Calculated properties

| compound | symmetry | system | functional | remark | result |
|---|---|---|---|---|---|
| Ag3 S4 Sb1 | Pmn21, no. 31 | - | ensemble Monte Carlo (on r2SCAN's valleys corrected by HSE06) | - | electron ⟨v⟩ over the first 50 nm travelled at F = 20 kV/cm 0.99 10⁷ cm/s; electron drift velocity under an applied field of 20 kV/cm 1.236 10⁷ cm/s |
| S4 Sn1 Zn2 | I-42m, no. 121 | - | ensemble Monte Carlo (on r2SCAN's valleys corrected by HSE06) | - | electron ⟨v⟩ over the first 50 nm travelled at F = 20 kV/cm 0.44 10⁷ cm/s; electron drift velocity under an applied field of 20 kV/cm 0.492 10⁷ cm/s |
| ordered GaTe0.5Se0.5 | P-6m2, no. 187 | - | ensemble Monte Carlo (on r2SCAN's valleys corrected by HSE06) | - | electron ⟨v⟩ over the first 50 nm travelled at F = 20 kV/cm 1.09 10⁷ cm/s; electron drift velocity under an applied field of 20 kV/cm 1.021 10⁷ cm/s |
| CuScSe2 | C2/m | - | ensemble Monte Carlo (on r2SCAN's valleys corrected by HSE06) | with imaginary phonons left out, with couplings borrowed from higher states | electron ⟨v⟩ over the first 50 nm travelled at F = 20 kV/cm 0.10 10⁷ cm/s; electron drift velocity under an applied field of 20 kV/cm 0.106 10⁷ cm/s |
| Ag1 Te2 Y1 | P-421m, no. 113 | - | ensemble Monte Carlo (on r2SCAN's valleys corrected by HSE06) | - | electron ⟨v⟩ over the first 50 nm travelled at F = 20 kV/cm 0.15 10⁷ cm/s; electron drift velocity under an applied field of 20 kV/cm 0.164 10⁷ cm/s |
| Ag1 Ga1 Te3 Zn1 | C2221, no. 20 | bands: hse06, direction: fastest, kelvin: 300, field: 20, length: 50 | ensemble Monte Carlo (on r2SCAN's valleys corrected by HSE06) | - | electron ⟨v⟩ over the first 50 nm travelled at F = 20 kV/cm 1.66 10⁷ cm/s; electron mobility parallel to the electric field (Monte Carlo) 2100 cm² V⁻¹ s⁻¹ |
| chalcopyrite CuGaTe2 | - | bands: hse06, direction: fastest, kelvin: 300, field: 20, length: 50, height: 0.45 | ensemble Monte Carlo (on r2SCAN's valleys corrected by HSE06, with an input set by hand) | with an input chosen by hand | electron ⟨v⟩ over the first 50 nm travelled at F = 20 kV/cm 2.00 10⁷ cm/s; electron mobility parallel to the electric field (Monte Carlo) 4200 cm² V⁻¹ s⁻¹ |
| AgMg2AlTe4 | I-42m | bands: hse06, direction: fastest, kelvin: 300, field: 20, length: 50, deformation: 1.7 | ensemble Monte Carlo (on r2SCAN's valleys corrected by HSE06, with an input set by hand) | with an input chosen by hand | electron ⟨v⟩ over the first 50 nm travelled at F = 20 kV/cm 0.85 10⁷ cm/s; electron mobility parallel to the electric field (Monte Carlo) 690 cm² V⁻¹ s⁻¹ |
| Sr2GeSe4 | Ama2 | - | ensemble Monte Carlo (on r2SCAN's valleys corrected by HSE06) | - | electron ⟨v⟩ over the first 50 nm travelled at F = 20 kV/cm 0.14 10⁷ cm/s; electron drift velocity under an applied field of 20 kV/cm 0.142 10⁷ cm/s |